Computed values

Compound; Case; Theory; Result
the second transition state in the aqueous cleavage of the Si-N bond of Si(NHSiH3)2(NH2)-NH2 (a cluster model of silicon nitride) by HF with H3PO4; "3 further explicit waters, etchant at 1 mol/L, its parts already together, associative path; at this point: Si-N breaks"; B3LYP-D4/C-PCM; "Si(central)–N(leaving) bond length 3.168 Å; absolute value of the imaginary frequency 66 cm-1"
Int-1 on the aqueous F⁻ pathway breaking the Si-N bond of the cluster Si(NH2)3-NH2 (model of silicon nitride); "4 further explicit waters, etchant at 1 mol/L, associative path; at this point: adduct"; B3LYP-D4/C-PCM; "Si(central)–N(leaving) bond length 1.777 Å; length of the new Si-F bond 1.790 Å; ∠(new ligand–central atom–leaving group) 88 °"
earliest intermediate in the cleavage of the Si-N bond joining SiF3 to NHBH2 (a SiBN cluster model) by aqueous HF with H3O⁺; "3 further explicit waters, etchant at 1 mol/L, its parts already together, associative path; at this point: adduct"; B3LYP-D4/C-PCM; Si(central)–N(leaving) bond length 1.739 Å
the first intermediate in the aqueous cleavage of the Si-N bond of SiF3-N(CH3)SiH3 (a cluster model of SiCN) by OH⁻; "3 further explicit waters, etchant at 1 mol/L, associative path; at this point: adduct"; B3LYP-D4/C-PCM; "Si(central)–N(leaving) bond length 1.734 Å; length of the new Si-O bond 1.688 Å; ∠(new ligand–central atom–leaving group) 124 °"
the second intermediate in the aqueous cleavage of the Si-N bond of Si(NHSiH3)(NH2)2-NHSiH3 (a cluster model of silicon nitride) by H2F3⁻; "3 further explicit waters, etchant at 1 mol/L, associative path; at this point: adduct"; B3LYP-D4/C-PCM; "Si(central)–N(leaving) bond length 1.724 Å; length of the new Si-F bond 1.731 Å; ∠(new ligand–central atom–leaving group) 91 °"
fourth transition structure for aqueous-phase cleavage of Si-N in SiF3-NHSiH3 by H3PO4, as a cluster model of silicon nitride; "6 further explicit waters, etchant at 1 mol/L, associative path; at this point: H transfer"; B3LYP-D4/C-PCM; "Si(central)–N(leaving) bond length 1.964 Å; absolute value of the imaginary frequency 551 cm-1"
fourth intermediate in the aqueous cleavage of the Si-N bond of Si(NH2)2(OH)-N(SiH3)2 (a cluster model of silicon nitride) by HF with H3PO4; "3 further explicit waters, etchant at 1 mol/L, its parts already together, associative path; at this point: adduct"; B3LYP-D4/C-PCM; "Si(central)–N(leaving) bond length 1.738 Å; length of the new Si-F bond 1.640 Å; ∠(new ligand–central atom–leaving group) 115 °"
second intermediate of the SiF3–NHSiF3 cluster (modelling silicon nitride) during aqueous cleavage of its Si–N bond by F⁻; "3 further explicit waters, etchant at 1 mol/L, associative path; at this point: adduct"; B3LYP-D4/C-PCM; "Si(central)–N(leaving) bond length 1.804 Å; length of the new Si-O bond 1.963 Å; ∠(new ligand–central atom–leaving group) 88 °"
INT3 of H2PO4⁻ attack on the Si-N bond of the Si₃N₄ cluster model Si(NH2)2(OH)-N(SiH3)2 in aqueous solution; "3 further explicit waters, etchant at 1 mol/L, associative path; at this point: adduct"; B3LYP-D4/C-PCM; Si(central)–N(leaving) bond length 2.093 Å
third intermediate in the aqueous cleavage of the Si-N bond of SiF3-NHSiH3 (a cluster model of silicon nitride) by acid hydrolysis with H3O⁺; "6 further explicit waters, etchant at 1 mol/L, associative path; at this point: adduct"; B3LYP-D4/C-PCM; "Si(central)–N(leaving) bond length 1.942 Å; length of the new Si-O bond 1.642 Å; ∠(new ligand–central atom–leaving group) 88 °"
second reaction intermediate for cleavage of the Si–N bond in Si(NH2)(OH)2-NHSiH3 (silicon nitride cluster model) by H2F3⁻ in aqueous solution; "3 further explicit waters, etchant at 1 mol/L, associative path; at this point: adduct"; B3LYP-D4/C-PCM; "Si(central)–N(leaving) bond length 1.966 Å; length of the new Si-F bond 1.647 Å; ∠(new ligand–central atom–leaving group) 89 °"
first transition state for breaking the Si-N bond between SiF3 and NHSiH3 in a SiN cluster model by F⁻ in aqueous solution; "2 further explicit waters, etchant at 1 mol/L, associative path; at this point: Si-F forms"; B3LYP-D4/C-PCM; "Si(central)–N(leaving) bond length 1.663 Å; absolute value of the imaginary frequency 61 cm-1; Si···F distance for the bond being formed 2.878 Å; attack angle relative to the bond to the leaving group 67 °"
reactant complex of the gas-phase reaction Si(CH3)2(N(CH3)2)2 + Si(OH)3(Si(OH)3) → Si(CH3)2(N(CH3)2)(Si(OH)3) + Si(OH)3(N(CH3)2); "singlet; second reactant: a molecular model of an oxygen vacancy, which is an Si-Si bond; surface modeled: silica"; ωB97X-D3(BJ); "r(Si–N) for the bond made in the reaction 3.96 Å; Si–N Mayer BO (bond made in the reaction) 0.00"
second intermediate in the aqueous cleavage of the Si-N bond of Si(SiH3)3-NHSiH3 (a cluster model of silicon-rich nitride) by F⁻; "3 further explicit waters, etchant at 1 mol/L, associative path; at this point: adduct"; B3LYP-D4/C-PCM; "Si(central)–N(leaving) bond length 2.168 Å; length of the new Si-F bond 1.783 Å; ∠(new ligand–central atom–leaving group) 178 °"
the first transition state in the aqueous cleavage of the Si-N bond of Si(OH)3-NHSi(NH2)3 (a cluster model of silicon nitride) by H3PO4; "3 further explicit waters, etchant at 1 mol/L, associative path; at this point: Si-O forms"; B3LYP-D4/C-PCM; "Si(central)–N(leaving) bond length 1.842 Å; absolute value of the imaginary frequency 147 cm-1; Si···O distance for the bond being formed 2.230 Å; attack angle relative to the bond to the leaving group 79 °"
the first transition state in the aqueous cleavage of the Si-N bond of Si(OH)3-NHSi(OH)3 (a cluster model of silicon nitride) by HO2⁻ (keeping its O-O bond); "3 further explicit waters, etchant at 1 mol/L, associative path; at this point: Si-O forms"; B3LYP-D4/C-PCM; "Si(central)–N(leaving) bond length 1.715 Å; absolute value of the imaginary frequency 55 cm-1; Si···O distance for the bond being formed 2.544 Å; attack angle relative to the bond to the leaving group 82 °"
first transition state in the aqueous cleavage of the Si-N bond of Si(OPO(OH)2)(OH)2-NHSiH3 (a cluster model of nitride in phosphoric acid) by H2PO4⁻; "3 further explicit waters, etchant at 1 mol/L, associative path; at this point: Si-O forms"; B3LYP-D4/C-PCM; "Si(central)–N(leaving) bond length 1.843 Å; absolute value of the imaginary frequency 92 cm-1; Si···O distance for the bond being formed 2.527 Å; attack angle relative to the bond to the leaving group 173 °"
second transition state in the aqueous cleavage of the Si-N bond of SiF3-N(SiH3)2 (a cluster model of silicon nitride) by H2O2 (keeping its O-O bond); "3 further explicit waters, etchant at 1 mol/L, associative path; at this point: H transfer"; B3LYP-D4/C-PCM; "Si(central)–N(leaving) bond length 1.720 Å; absolute value of the imaginary frequency 64 cm-1"
fourth transition state in the aqueous cleavage of the Si-N bond of Si(OSiH3)(NH2)2-NHSiH3 (a cluster model of silicon oxynitride) by HF2⁻ with NH4⁺; "3 further explicit waters, etchant at 1 mol/L, its parts already together, associative path; at this point: 2 H transfers"; B3LYP-D4/C-PCM; "Si(central)–N(leaving) bond length 1.964 Å; absolute value of the imaginary frequency 1006 cm-1"